DFT results

Task: estimate the HSE06-D3(BJ) on r²SCAN+rVV10 geometries result for a parallel bilayer of InSe midway between AbbA BccB and AbbA CaaC stacking (at +1% biaxial strain, sites lettered from the bottom, anions in capitals) (remark: not checked against measurements; sensitive to the layer spacing, which this method didn't relax).
Answer: relative energy with respect to AbbA BccB stacking 31.11 meV per unit cell